{"compound": "hexagonal LaNiCu2", "space_group": "P63/mmc, #194", "method": "optPBE-vdW", "formation energy per atom [eV atom⁻¹]": -0.20}
{"compound": "orthorhombic Zr2Co2Al", "space_group": "Immm, #71", "system": "neutral B in an interstitial position (B_i), pure-element reservoirs, 30-atom supercell", "method": "PBEsol", "energy of formation [eV]": -0.16}
{"compound": "trigonal Pt2In3", "space_group": "P-3m1, #164", "method": "r2SCAN", "average DOS within approximately ±0.4 eV of the Fermi level [states/eV per atom]": 0.223}
{"compound": "(0 1 0)-oriented monoclinic Au4AgSn surface", "space_group": "C2/m, #12", "system": "slab thickness = 13.2 Å", "method": "mBEEF", "remark": "doubtful: it includes the strain energy of another functional's geometry", "surface energy γ [J m⁻²]": 0.81}
{"compound": "rhombohedral NaBa3TaO6", "space_group": "R-3c, #167", "system": "Sb dopant on a Ta site (SbTa), 1/4 substitution", "method": "PET-OMat-S (machine-learned potential)", "ΔE_sub [eV]": 4.79}
{"compound": "tetragonal LaZrSi", "space_group": "P4/nmm, #129", "system": "Ta dopant on a Zr site (TaZr), 1/8 substitution", "method": "PBEsol", "average DOS within approximately ±0.4 eV of the Fermi level [states/eV per atom]": 1.099}
{"compound": "(1 0 0)-oriented monoclinic Co2Pt2Ni3 surface", "space_group": "C2/m, #12", "system": "slab thickness = 8.0 Å", "method": "HSE12s", "remark": "doubtful: it includes the strain energy of another functional's geometry", "surface energy γ [J m⁻²]": 1.44}
{"compound": "(1 0 0)-oriented monoclinic Mg3Rh2Zn4 surface", "space_group": "C2/m, #12", "system": "slab thickness = 16.6 Å", "method": "PBEsol", "work function φ [eV]": 3.88}
{"compound": "orthorhombic Cd3HgSe2Te2", "space_group": "Amm2, #38", "system": "neutral Se-on-Hg antisite defect (SeHg), pure-element reservoirs, 32-atom supercell", "method": "HSE06", "energy of formation [eV]": 1.89}
{"compound": "monoclinic Cd5S2SeTe2", "space_group": "Cm, #8", "method": "GW (G0W0@r2SCAN)", "computed maximum bandgap in the neighbourhood of the Fermi energy [eV]": 1.135, "computed gap between the highest occupied and lowest unoccupied levels [eV]": 1.135}
{"compound": "monoclinic Hf5Te8", "space_group": "C2/m, #12", "system": "neutral Hf-site vacancy (VHf) (site 1 of 3), 26 atoms per supercell", "method": "HSE06", "average DOS within approximately ±0.4 eV of the Fermi level [states/eV per atom]": 0.299}
{"compound": "cubic NbMoCr4", "space_group": "F-43m, #216", "method": "TPSS", "average DOS within approximately ±0.4 eV of the Fermi level [states/eV per atom]": 1.276}